wurtzite GaN in P63mc, interstitial Ti, net spin 1 μB at charge +3 and 2 μB at charge +2 / HSE06 + one-dimensional multiphonon theory (remark: one vibration describes it poorly; from an extrapolated curve; depends on where the coupling is taken; such values missed their lab check badly, and real capture can be far faster) / electron trapping cross-section at 300 K, direct multiphonon mechanism, trap charge +3 before capture 7.7e-14 cm² / electron trapping cross-section at 150 K, direct multiphonon mechanism, trap charge +3 before capture 1.2e-13 cm² / electron trapping cross-section at 450 K, direct multiphonon mechanism, trap charge +3 before capture 5.9e-14 cm² / direct multiphonon rate coefficient for electron capture at T = 300 K into the defect with initial charge q = +3 2e-06 cm³/s / E$_{a}$ of the electron capture cross section around 300 K, defect initially in charge state +3 -0.02 eV
layered hexagonal AlN alloyed with Yb (25% of the cation sublattice), flat layers imposed, no applied stress, one SQS realization with cell contents Al$_{36}$Yb$_{12}$N$_{48}$ / LDA (remark: not checked against measurements) / a-axis lattice parameter 3.421 angstrom / lattice constant c 4.351 angstrom
model SiOCH: methylated a-SiO$_{2}$, 2.8 Si-CH$_{3}$ nm⁻², 1.4 OH nm⁻², MoOCl4 adsorbed, 1.45 nm² surface unit cell / r2SCAN+rVV10 (remark: not checked against measurements; one patch of a glass that a learned potential made; the slab may have a lower form) / molecular adsorption energy (negative if bound) -0.80 eV
interstitial chlorine in amorphous indium gallium oxide (In:Ga = 1:5), site-averaged, E$_{F}$ at the CBM, relative to ½Cl$_{2}$ / HISS (remark: a learned potential made the glass; not checked against measurements) / defect formation energy, q = -1 -1.26 eV
carbon dangling bond (three silicon neighbors) with added hydrogen near the interface between SiO$_{2}$ and the (11$\bar{2}$0) face of 4H-SiC, d = 0.9 Å into 4H-SiC from interface 1 / HISS (remark: one site in one model; shallow levels aren't counted; a lower structure may be missing) / q (stable for all E$_{F}$ in the 4H-SiC gap) 0.00 e
β-Si$_{3}$N$_{4}$ in P6$_{3}$/m, zirconium-on-silicon substitution, charge-neutral / PBEsol (partly with r2SCAN force constants) + T-matrix (remark: not checked against measurements; this method makes the pure crystal's conductivity far too high) / phonon-scattering resonance frequency f$_{res}$ 3.6 THz
aqueous cleavage of the Si-O bond of SiF3-OPO(OH)2 (a cluster model of phosphosilicate glass) by F⁻, 3 extra explicit H2O, [etchant] = 1 M, associative pathway / r2SCAN-D4/SMD//B3LYP-D4 (remark: this method missed its lab check) / effective activation Gibbs energy at 25 °C (maximum rise above the lowest preceding minimum, reactants and off-path minima included) 30.0 kJ/mol / log10(k$_{Eyring}$/s⁻¹) per bond at 25 °C with 1 mol/L etchant 7.5
reaction WO$_{2}$Cl$_{2}$⁺(g) → WOCl$_{2}$(g) + O⁺(g) / ωB97M-V//ωB97X-D3(BJ) (remark: not checked against measurements; a ground state's spin is unsure) / dissociation energy D_0 9.16 eV